DFT results

When H at an interstitial site in amorphous Ga-Zn oxide (Ga:Zn = 5:1 at. ratio) (32 sites able to capture electrons sampled, EF − E_CBM = 0) is calculated with DD-PBE0 (remark: a learned potential made the glass), the percentage of sites whose stable charge state is -1 is 100 %.

When interstitial H in amorphous InGaZnO4 of low density (5.24 g/cm³) (32 sampled sites that can trap electrons, Fermi level at the conduction band minimum) is calculated with DD-PBE0 (remark: a learned potential made the glass), the percentage of sites whose stable charge state is -1 is 56 % and the percentage of sites whose stable charge state is +1 is 44 %.

We ran DD-PBE0 on interstitial H in amorphous In-Ga-Zn oxide (In:Ga:Zn = 1:4:1) (32 sampled sites that can trap electrons, Fermi level at the conduction band minimum) (remark: a learned potential made the glass) and found that its percentage of sites whose stable charge state is -1 is 78 % and its percentage of sites whose stable charge state is +1 is 22 %.